Computed values

Task: estimate the r2SCAN-L result for Ir₄CuAl₂Ga [Fmm2, orthorhombic] (remark: doubtful: it includes the strain energy of another functional's geometry).
Answer: mixing energy relative to Ir₄CuGa₃ and Ir₄CuAl₃ in the I4/mmm structure 6.368 meV atom⁻¹